With DFT (r2SCAN), we obtain for rhombohedral Ca4PdAgAu2 intermetallic (space group R-3m) a shear modulus of 21.2 GPa, a Young's modulus of 55.9 GPa, a Poisson ratio of 0.32, a density of 6.85 g/cm³, a hydrostatic bulk modulus of 51.8 GPa and a universal anisotropy index of 0.08.
With r2SCAN+U shifted to the HSE06 gap, we obtain for Li4CoF6 (space group Cmcm) a refractive index at long wavelengths of 1.46, an electronic permittivity of 2.13, a refractive index at 589 nm of 1.47, a birefringence at long wavelengths of 0.017, a birefringence at 589 nm of 0.018 and a Abbe number of 89.